Simulation summary

monoclinic HfZrS2Se2 [Pm] was studied in PBE+D3(BJ), where its mean distance from Se to its 3 nearest neighbours equals 2.679 Å.